{"formula": "gallium nitride", "case": "Sn–vacancy complex (Sn_Ga–v_N), spin-1/2 center with charge +1 and roughly C1 symmetry", "xc": "r2SCAN on HSE06 geometries", "combined contribution of all gallium atoms to the net spin magnetisation [electrons]": 0.51, "combined contribution of all nitrogen atoms to the net spin magnetisation [electrons]": 0.38, "combined contribution of all tin atoms to the net spin magnetisation [electrons]": 0.11}
{"formula": "amorphous In-Ga oxide (In:Ga = 2:1)", "case": "Ga atom (bonded to 4 O; to 5 O without the defect; 3.93 Å from the defect) at interstitial H (charge -1; as a hydroxyl; nearest metals Ga at 2.4 Å, In at 2.5 Å, In at 2.6 Å, In at 2.6 Å and In at 2.9 Å)", "xc": "r²SCAN", "remark": "not checked against measurements; a learned potential made the glass; it may ionize in a larger cell; metals trap two of the electrons, and in HSE06 such forms are almost never as stable as charge +1; without the cell's charged background, about 0.2 eV higher per unit of positive charge; with the core hole its sign may differ", "initial-state Ga 1s core-level binding energy shift relative to the Ga average in the defect-free film [eV]": 0.05, "initial-state Ga 1s core-level shift (CLS) from the same atom's binding energy in the pristine structure [eV]": 0.02}
{"formula": "reaction Ru(cymene)(chd)* + O* → Ru(cyclo[C(CH(CH3)2)CHCHC(CH2)CHCH])(chd)* + OH* on Ru(0001)", "case": "chd: 1,3-cyclohexadiene, cymene: p-cymene", "xc": "harmonic transition-state theory on rev-vdW-DF2", "remark": "this method missed its lab check on barriers; an adsorbate's ring lies on the surface, and has nearly left its metal", "log10 of the reverse rate constant in s⁻¹ at 300 °C, per site at unit coverages": -16.7}
{"formula": "gaseous Cr(CO)4(SMe2)⁺", "case": "doublet, cation of: tetracarbonyl(dimethyl sulfide)chromium", "xc": "ωB97X-D3(BJ)", "remark": "a ground state's spin is unsure", "ZPE correction [eV]": 3.038}